Computed values

| crystal | symmetry | theory | remark | spin-summed Fermi surface area [Å⁻²] | Fermi velocity averaged over the Fermi surface [×10⁵ m/s] | N(EF) [states/(eV atom)] |
|---|---|---|---|---|---|---|
| Co2 Sc1 Si2 | No. 139 | DFT-PBEsol | not checked against measurements | 22.0 | 4.48 | 0.525 |
| Ti2InC MAX phase | - | TASK | not checked against measurements | 15.4 | 5.61 | 0.266 |